DFT results

Crystal  Symmetry  Case  Theory  Result
Ge3Se2Te(010) surface  #11  film thickness 6.1 Å  HISS  CBM depth below vacuum 4.26 eV
IrZnGa4  #140  v_{Ir} (q = 0), 24-atom host supercell  LDA  electronic DOS in a window of about ±0.4 eV centered on the Fermi energy 0.404 states/eV per atom
MnAu6Ag2  #12  -  HSE06  electronic DOS in a window of about ±0.4 eV centered on the Fermi energy 0.237 states/eV per atom; spin polarisation of the electronic states near the Fermi level 0.02 %; maximum spin magnetic moment on a single atom 4.596 Bohr magnetons
InGa7Se4S4  #6  Ga_{i} (q = 0), 32-atom host supercell  HSE06+D3(BJ)  computed widest gap in the density of states around E_F 1.692 eV; computed E_LUMO − E_HOMO 0.000 eV